DFT results

Calculations on ordered Sn0.5Ge0.5 (#12) (+1.5% biaxial strain in the (001) plane) with GGA-PBEsol yield a longest distance from Sn to its first shell of neighbours of 3.645 Å and a strain normal to the (001) plane of -1.026 %.

With GGA-PBE, we obtain for ordered Sn0.2Si0.8C (#160) a volume of 11.6 Å³ per atom.